Simulation summary

We ran r2SCAN-L on the (110) surface of Ti2InGa (space group P4/mmm) (4.1 Å film) and found that its work function is 4.08 eV.

When the (001) facet of V4Al5 (space group I4/mmm, No. 139) (3.5 Å thin film) is calculated with LDA, the work function is 4.38 eV.